VNi15Al4 (space group P4/m)
functional: DFT-r2SCAN
degree of current spin polarization (negative when minority-spin dominated): 15 %
minimum plasma frequency over all directions: 2.32 eV
largest principal value of the plasma frequency tensor: 2.76 eV
resistivity–mean free path product: 20.1 10⁻¹⁶ Ω m²
resistivity–mean free path product along the most favorable axis: 15.7 10⁻¹⁶ Ω m²
ρλ along the worst axis: 23.4 10⁻¹⁶ Ω m²

GdDy3Ni4 (space group Pm)
functional: DFT-r2SCAN
degree of current spin polarization (negative when minority-spin dominated): 3 %
minimum plasma frequency over all directions: 2.80 eV
largest principal value of the plasma frequency tensor: 3.76 eV
resistivity–mean free path product: 16.2 10⁻¹⁶ Ω m²
resistivity–mean free path product along the most favorable axis: 13.8 10⁻¹⁶ Ω m²
ρλ along the worst axis: 23.0 10⁻¹⁶ Ω m²

ScWSi (space group P-62m)
functional: DFT-r2SCAN
degree of current spin polarization (negative when minority-spin dominated): 19 %
minimum plasma frequency over all directions: 2.37 eV
largest principal value of the plasma frequency tensor: 2.75 eV
resistivity–mean free path product: 20.2 10⁻¹⁶ Ω m²
resistivity–mean free path product along the most favorable axis: 16.6 10⁻¹⁶ Ω m²
ρλ along the worst axis: 22.5 10⁻¹⁶ Ω m²

Rh5CdGa4 (space group P4/mmm)
functional: DFT-r2SCAN
degree of current spin polarization (negative when minority-spin dominated): 0.00 %
minimum plasma frequency over all directions: 4.13 eV
largest principal value of the plasma frequency tensor: 4.83 eV
resistivity–mean free path product: 19.7 10⁻¹⁶ Ω m²
resistivity–mean free path product along the most favorable axis: 18.2 10⁻¹⁶ Ω m²
ρλ along the worst axis: 23.6 10⁻¹⁶ Ω m²

Co2Ni4Cu (space group R-3m)
functional: DFT-r2SCAN
degree of current spin polarization (negative when minority-spin dominated): 41 %
minimum plasma frequency over all directions: 5.54 eV
largest principal value of the plasma frequency tensor: 7.51 eV
resistivity–mean free path product: 5.9 10⁻¹⁶ Ω m²
resistivity–mean free path product along the most favorable axis: 4.7 10⁻¹⁶ Ω m²
ρλ along the worst axis: 12.9 10⁻¹⁶ Ω m²

HfFeAl (space group Amm2)
functional: DFT-r2SCAN
degree of current spin polarization (negative when minority-spin dominated): 0.00 %
minimum plasma frequency over all directions: 1.18 eV
largest principal value of the plasma frequency tensor: 2.33 eV
resistivity–mean free path product: 29.8 10⁻¹⁶ Ω m²
resistivity–mean free path product along the most favorable axis: 19.6 10⁻¹⁶ Ω m²
ρλ along the worst axis: 63.5 10⁻¹⁶ Ω m²

MnNi3Ga (space group C2/c)
functional: DFT-r2SCAN
degree of current spin polarization (negative when minority-spin dominated): 0.00 %
minimum plasma frequency over all directions: 1.99 eV
largest principal value of the plasma frequency tensor: 4.63 eV
resistivity–mean free path product: 13.3 10⁻¹⁶ Ω m²
resistivity–mean free path product along the most favorable axis: 8.8 10⁻¹⁶ Ω m²
ρλ along the worst axis: 37.5 10⁻¹⁶ Ω m²

γ-titanium aluminide (space group P4/mmm)
functional: DFT-r2SCAN
degree of current spin polarization (negative when minority-spin dominated): 0.00 %
minimum plasma frequency over all directions: 3.68 eV
largest principal value of the plasma frequency tensor: 4.50 eV
resistivity–mean free path product: 11.1 10⁻¹⁶ Ω m²
resistivity–mean free path product along the most favorable axis: 10.1 10⁻¹⁶ Ω m²
ρλ along the worst axis: 13.8 10⁻¹⁶ Ω m²

Fe2Co3Si (space group Cmmm)
functional: DFT-r2SCAN
degree of current spin polarization (negative when minority-spin dominated): 85 %
minimum plasma frequency over all directions: 5.20 eV
largest principal value of the plasma frequency tensor: 5.23 eV
resistivity–mean free path product: 14.0 10⁻¹⁶ Ω m²
resistivity–mean free path product along the most favorable axis: 12.4 10⁻¹⁶ Ω m²
ρλ along the worst axis: 17.3 10⁻¹⁶ Ω m²